DFT results

Ti (P6/mmm), +0.8% biaxial strain in the (11-20) plane by PBEsol => density of states within about 0.2 eV of the Fermi level 0.983 states/eV per atom, energy relative to the unstrained cell 1.473 meV/atom, mean in-plane stress, positive in tension 1.853 GPa
rocksalt TiN, (001)-plane biaxial strain: -0.75% by LDA => density of states within about 0.2 eV of the Fermi level 0.400 states/eV per atom, mean Fermi velocity 7.331 10⁵ m/s
purple plague (AuAl2) (Fm-3m), at 4 GPa by MS2 => density of states within about 0.2 eV of the Fermi level 0.291 states/eV per atom, mean Fermi velocity 11.19 10⁵ m/s
NbWS₂Se₂, sheet, biaxial strain ε_∥ = -0.75% by PBE => density of states within about 0.2 eV of the Fermi level 0.663 states/eV per atom